Simulation summary

r2SCAN run on RuWP2 (P63/mmc) finished: density of states within about 0.2 eV of the Fermi energy = 0.438 states/eV per atom